Calculated properties

When Be2Te3Zn(101) surface (space group Cc) (outermost layer Te, subsurface ZnBe2Te, from the bulk band edges) is calculated with r²SCAN, the ionization energy is 5.37 eV.

We ran r²SCAN+rVV10 with HSE06 band edges on the point defect Ni_Ge in orthorhombic GeS (remark: further charges may be stable) and found that its unpaired electrons (charge 0) is 2, its unpaired electrons (charge -1) is 1 and its unpaired electrons (charge -3) is 1.